Calculated properties

With DFT (r2SCAN), we obtain for a neutral vacancy on the sulfur sublattice (V_{S}) in rhombohedral Y8PSe4S3 [R-3m] (32-atom supercell) a density of states within about 0.4 eV of the Fermi level of 0.406 states/eV per atom.

Calculations on C54-TiSi2 with DFT (r2SCAN) yield a density of states within about 0.4 eV of the Fermi level of 0.345 states/eV per atom.

With DFT (r2SCAN), we obtain for a neutral vacancy on the strontium sublattice (V_{Sr}) in rhombohedral SrNiSi2 [R3m] (32-atom supercell) a density of states within about 0.4 eV of the Fermi level of 0.281 states/eV per atom.

With DFT (r2SCAN), we obtain for a neutral vacancy on the titanium sublattice (v_{Ti}) (site 1 of 3) in monoclinic Ti4VO8 [C2/m] (26-atom supercell) a density of states within about 0.4 eV of the Fermi level of 0.226 states/eV per atom, a spin polarisation near the Fermi level of 25.74 % and a largest spin moment on one atom of 1.435 μB.

Calculations on silicon replacing iridium (Si_{Ir}) in A15 Nb3Ir (with 12.5% silicon) with SCAN yield a density of states within about 0.4 eV of the Fermi level of 0.663 states/eV per atom.

Calculations on Mg2LaPd2 [I4/mmm] with PBEsol+SOC yield a density of states within about 0.4 eV of the Fermi level of 0.511 states/eV per atom.

Calculations on Ta substituting for Zr (site 1 of 2) in Zr3MoRu2Si3 [Cm] (1 in 9) with r2SCAN+SOC yield a density of states within about 0.4 eV of the Fermi level of 0.355 states/eV per atom.

With hybrid DFT (HSE06), we obtain for lead replacing gallium (Pb_{Ga}) (next to 3 N) in monoclinic GaAlNAs [Cm] (substituted fraction x = 1/9) a density of states within about 0.4 eV of the Fermi level of 0.121 states/eV per atom.

Calculations on gallium replacing aluminum (Ga_{Al}) in tetragonal CrPt2Al [P4/mmm] (with 12.5% gallium) with DFT (r2SCAN) yield a density of states within about 0.4 eV of the Fermi level of 0.458 states/eV per atom, a spin polarisation near the Fermi level of 39.06 %, a net spin moment of the cell of 31.66 μB and a largest spin moment on one atom of 3.564 μB.

With hybrid DFT (HSE06), we obtain for the neutral oxygen self-interstitial (O_{i}) in monoclinic NbTi3O8 [C2/m] (36-atom supercell) a density of states within about 0.4 eV of the Fermi level of 0.176 states/eV per atom.

Calculations on copper replacing palladium (Cu_{Pd}) (site 3 of 5) in tetragonal MnPd14Au [P4/mmm] (substituted fraction x = 1/28) with HSE12s yield a density of states within about 0.4 eV of the Fermi level of 0.419 states/eV per atom, a spin polarisation near the Fermi level of -59.05 % and a largest spin moment on one atom of 4.572 μB.

With hybrid DFT (HSE06), we obtain for Ti2MnSe6 [C2/m] a density of states within about 0.4 eV of the Fermi level of 0.154 states/eV per atom, a spin polarisation near the Fermi level of 65.60 % and a largest spin moment on one atom of 3.660 μB.

With HISS, we obtain for nickel replacing niobium (Ni_{Nb}) in WC-type NbN (substituted fraction x = 1/18) a density of states within about 0.4 eV of the Fermi level of 0.086 states/eV per atom.

With AM05, we obtain for orthorhombic YRh2Ga2 [Cmme] a density of states within about 0.4 eV of the Fermi level of 0.511 states/eV per atom.

Calculations on scandium replacing germanium (Sc_{Ge}) in A15 Nb3Ge (substituted fraction x = 1/8) with HISS yield a density of states within about 0.4 eV of the Fermi level of 0.725 states/eV per atom.

With DFT (PBEsol), we obtain for cubic CePtBi [F-43m] a density of states within about 0.4 eV of the Fermi level of 2.588 states/eV per atom, a spin polarisation near the Fermi level of 66.41 % and a largest spin moment on one atom of 0.785 μB.

With SOGGA, we obtain for orthorhombic CuGeO3 [Pmma] a density of states within about 0.4 eV of the Fermi level of 0.203 states/eV per atom, a spin polarisation near the Fermi level of -42.16 % and a largest spin moment on one atom of 0.601 μB.

Calculations on a neutral vacancy on the cobalt sublattice (V_{Co}) in orthorhombic Fe3Co2Ni7 [Amm2] (24-atom supercell) with HSE03 yield a density of states within about 0.4 eV of the Fermi level of 0.286 states/eV per atom, a spin polarisation near the Fermi level of -27.73 %, a net spin moment of the cell of 35.26 μB and a largest spin moment on one atom of 3.405 μB.

With HSE03, we obtain for rhombohedral YTi6Sn4 [R-3m] a density of states within about 0.4 eV of the Fermi level of 0.931 states/eV per atom.

With hybrid DFT (HSE06), we obtain for silver replacing indium (Ag_{In}) in hexagonal Y3Rh3In2 [P6_3/mcm] (substituted fraction x = 1/8) a density of states within about 0.4 eV of the Fermi level of 0.511 states/eV per atom.

With DFT (PBEsol), we obtain for trigonal Mg3La3AuIn2 [P31m] a density of states within about 0.4 eV of the Fermi level of 0.845 states/eV per atom.

With DFT (PBEsol), we obtain for orthorhombic CaMgAg6 [Pmm2] a density of states within about 0.4 eV of the Fermi level of 0.325 states/eV per atom.

Calculations on titanium replacing niobium (Ti_{Nb}) (site 1 of 3) in orthorhombic Nb5WC2N4 [Imm2] (substituted fraction x = 1/10) with rev-vdW-DF2 yield a density of states within about 0.4 eV of the Fermi level of 0.389 states/eV per atom.

With hybrid DFT (HSE06), we obtain for the neutral indium self-interstitial (In_{i}) in tetragonal LaAu3In4 [P4/mmm] (32-atom supercell) a density of states within about 0.4 eV of the Fermi level of 0.299 states/eV per atom.